cubic Cu [Fm-3m], unsupported (110) film with a thickness of 0.76 nm, made, 6 atomic layers, with 5.5 F atoms/nm² adsorbed in an ordered layer on the top face, 300 K, current along [1-10] by DFT (r2SCAN) (remark: not checked against measurements) → ballistic conductance per width (Fermi level shifted by -0.2 eV) 7.93 G₀/nm, ballistic conductance per width (Fermi level shifted by -0.1 eV) 7.63 G₀/nm, ballistic conductance per width (Fermi level shifted by +0.1 eV) 9.03 G₀/nm, ballistic conductance per width (Fermi level shifted by +0.2 eV) 8.53 G₀/nm
cubic cobalt silicide CoSi2 [Fm-3m], unsupported (111) film with a thickness of 0.61 nm, made, 6 atomic layers, both faces Si-terminated and cut 0.77 Å above the next Co layer, with 8.2 N atoms/nm² adsorbed in an ordered layer on the top face, 300 K, current along [10-1] by PBEsol on rescaled r2SCAN geometries (remark: not checked against measurements) → ballistic conductance per width (Fermi level shifted by -0.2 eV) 6.00 G₀/nm, ballistic conductance per width (Fermi level shifted by -0.1 eV) 5.51 G₀/nm, ballistic conductance per width (Fermi level shifted by +0.1 eV) 4.58 G₀/nm, ballistic conductance per width (Fermi level shifted by +0.2 eV) 3.95 G₀/nm
W [Im-3m], free-standing 0.22 nm thick (110) film, 1 atomic layer, 300 K, current along [001] by PBEsol on rescaled r2SCAN geometries (remark: not checked against measurements) → ballistic conductance per width (Fermi level shifted by -0.2 eV) 9.70 G₀/nm, ballistic conductance per width (Fermi level shifted by -0.1 eV) 10.0 G₀/nm, ballistic conductance per width (Fermi level shifted by +0.1 eV) 9.71 G₀/nm, ballistic conductance per width (Fermi level shifted by +0.2 eV) 9.69 G₀/nm
cubic intermetallic NiAl [Pm-3m], unsupported (110) film with a thickness of 0.61 nm, made, 3 atomic layers, with 8.6 Cl atoms/nm² adsorbed in an ordered layer on the top face, 300 K, current along [1-10] by RPBE on rescaled r2SCAN geometries (remark: not checked against measurements; the adsorbed atoms are so close that they probably repel and overlap) → ballistic conductance per width 4.94 G₀/nm, ballistic conductance per cross-sectional area 0.620 ×10¹⁵ S/m², ratio to the bulk's ballistic conductance per area 0.621, ratio to the bulk's conductivity (at the same constant relaxation time) 0.377, ratio to the clean film's ballistic conductance (along the same crystal direction) 0.704
tetragonal niobium arsenide NbAs [I4_1md], unsupported (001) film with a thickness of 0.59 nm, made, 4 atomic layers, unlike faces with the top one Nb-terminated, 300 K, current along the more conductive in-plane <100> axis by DFT (r2SCAN) (remark: not checked against measurements; magnetic here, unlike the bulk, perhaps spuriously) → ballistic conductance per width 2.73 G₀/nm, ballistic conductance per cross-sectional area 0.359 ×10¹⁵ S/m², ratio to the bulk's ballistic conductance per area 7.12, ratio to the bulk's conductivity (at the same constant relaxation time) 5.26, share of the ballistic conductance in the majority spin channel 69 %
cubic titanium nitride TiN [Fm-3m], unsupported (100) film with a thickness of 2.33 nm, made, 11 atomic layers, 300 K, current along [011] by DFT (r2SCAN) (remark: not checked against measurements) → ballistic conductance per width (Fermi level shifted by -0.2 eV) 34.0 G₀/nm, ballistic conductance per width (Fermi level shifted by -0.1 eV) 35.3 G₀/nm, ballistic conductance per width (Fermi level shifted by +0.1 eV) 36.9 G₀/nm, ballistic conductance per width (Fermi level shifted by +0.2 eV) 38.3 G₀/nm
cubic Al [Fm-3m], unsupported (100) film with a thickness of 1.2 nm, made, 6 atomic layers, 300 K, current along [001] by DFT (r2SCAN) (remark: not checked against measurements) → ballistic conductance per width 21.9 G₀/nm, ballistic conductance per cross-sectional area 1.42 ×10¹⁵ S/m², ratio to the bulk's ballistic conductance per area 0.963, ratio to the bulk's conductivity (at the same constant relaxation time) 0.920
Ir [Fm-3m], free-standing 4.04 nm thick (100) film, 21 atomic layers, 300 K, current along [001] by PBEsol on rescaled r2SCAN geometries (remark: not checked against measurements; a lower magnetic state may have been missed) → ballistic conductance per width (Fermi level shifted by -0.2 eV) 88.5 G₀/nm, ballistic conductance per width (Fermi level shifted by -0.1 eV) 90.0 G₀/nm, ballistic conductance per width (Fermi level shifted by +0.1 eV) 93.5 G₀/nm, ballistic conductance per width (Fermi level shifted by +0.2 eV) 94.6 G₀/nm